Calculated properties

- Cu2Zn3S4 (space group Cm): r²SCAN+rVV10 magnetic moment per atom 0.0 Bohr magnetons per atom
- cubic Ca2Si (space group Fm-3m, No. 225): AFQMC on cohesion (with the RPA's size correction) E_coh (AFQMC) 3.30 eV atom⁻¹, correlation share of E_coh 39 %
- rhombohedral Ti15CrC8 (space group R3m, No. 160): PBEsol cell volume per atom 13 Å3/atom
- tetragonal K2Na2VMo3O12 (1 0 0) (space group P4mm, No. 99): r2SCAN surface energy per unit area 0.9 J/m2
- MnCoSi (space group P-62m): r2SCAN ΔHf -0.4 eV atom⁻¹
- AlMo2N5 (space group P3m1): r2SCAN calculated density 6.20 g/cm3, energy relative to the most stable decomposition products 66 meV atom⁻¹, atomization energy per atom 5.52 eV atom⁻¹, DOS at the Fermi level 0.03 per eV per atom
- monoclinic Al3NbO6 (space group C2/m, No. 12): r2SCAN calculated density 4.49 g/cm3, energy relative to the most stable decomposition products 133 meV atom⁻¹, atomization energy per atom 6.42 eV atom⁻¹
- orthorhombic Ti3RuGa2Ge3 (space group Amm2, No. 38): r2SCAN cell volume per atom 16 Å3/atom
- trigonal TiGe3N5 (space group P3m1, No. 156): r2SCAN calculated density 5.10 g/cm3, energy relative to the most stable decomposition products 90 meV atom⁻¹, atomization energy per atom 4.95 eV atom⁻¹
- monoclinic SrCd2Te2O7 (space group C2, No. 5): HSE06 theoretical direct band gap 4.16 eV
- ZrTiO3 (space group P-1): r²SCAN+U maximum magnetic moment on an individual atom 1.21 μB, spontaneous magnetization 0.00 T, lowest energy among non-FM spin configurations, referenced to FM -94 meV per magnetic atom
- perovskite RbMnF3 (space group Pm-3m, No. 221): r²SCAN+U B0 69 GPa; vs experiment: bulk modulus 67.23 GPa (perovskite (cubic), 295 K, adiabatic, ultrasonic pulse)
- Sr2ErRuO6 (space group P21/c): r2SCAN largest hopping integral in the frontier d bands 0.115 eV, energy spread of the frontier d-orbital levels 0.01 eV, bandwidth W of the frontier d states 1.08 eV, dimension of the network formed by the dominant hoppings tij 3
- triclinic Ba2NiPdO5 (space group P-1, No. 2): PET-OMat, harmonic, on a structure that the potential relaxed and DFT didn't MLIP-predicted lowest ω_opt(Γ) (< 0 if imaginary) 61 cm⁻¹, ML-potential frequency of the top Gamma-point phonon excluding the LO shift 566 cm⁻¹, lowest cell-doubling zone-boundary phonon frequency (MLIP, imaginary modes shown as negative) 31 cm⁻¹, MLIP minimum phonon frequency ω_min (negative if imaginary, otherwise 0) 0 cm⁻¹, maximum phonon frequency (machine-learning potential) 586 cm⁻¹, ⟨ωph⟩ (ML potential) 288 cm⁻¹
- rhombohedral Sn3Sb2Te6 (space group R-3m, No. 166), start: HSE06: G0W0 from HSE06 with spin-orbit coupling G₀W₀ margin of the topological class 0.51 eV, signed inversion gap at the G0W0 level (negative when bands are inverted) -0.51 eV, lasting inversion energy from one-shot GW -0.51 eV
- tetragonal FeInReO6 (space group P-421m, No. 113): r2SCAN (remark: not an altermagnet) current spin polarization along the optimal direction 0.00 %, largest altermagnetic band splitting 0.00 eV, average altermagnetic spin splitting 0.000 eV
- rhombohedral HfMn3Co3Ru (space group R-3m, No. 166): r2SCAN maximum magnetic moment on an individual atom 3.33 μB, spontaneous magnetization 1.40 T, magnitude of the spin polarization at the Fermi level 68 %, lowest energy among non-FM spin configurations, referenced to FM 42 meV per magnetic atom
- trigonal NiZrSnO6 (space group P321, No. 150): r²SCAN+U+rVV10 magnetic moment per atom 0.0 Bohr magnetons per atom
- rhombohedral Y2GeTe4 (space group R-3m, No. 166): r²SCAN+rVV10 cell volume per atom 32 Å3/atom
- InW2N5 (space group Cmcm): r2SCAN calculated density 8.89 g/cm3, energy relative to the most stable decomposition products 178 meV atom⁻¹, atomization energy per atom 5.49 eV atom⁻¹
- Pt4Au5P (space group Amm2): r2SCAN calculated density 18.17 g/cm3, energy relative to the most stable decomposition products 41 meV atom⁻¹, atomization energy per atom 4.44 eV atom⁻¹, DOS at the Fermi level 0.37 per eV per atom
- tetragonal V2Fe4BeSi (1 0 0) (space group P4/mmm, No. 123), spin-unpolarized: PBEsol surface energy per unit area 3.3 J/m2
- trigonal Nb8V3N12 (space group P-31m, No. 162): r2SCAN maximum magnetic moment on an individual atom 1.52 μB, spontaneous magnetization 0.00 T, magnitude of the spin polarization at the Fermi level 0.00 %, lowest energy among non-FM spin configurations, referenced to FM -93 meV per magnetic atom
- rhombohedral MgIn2GeO6 (space group R3, No. 146): r²SCAN+U ΔHf -2.1 eV atom⁻¹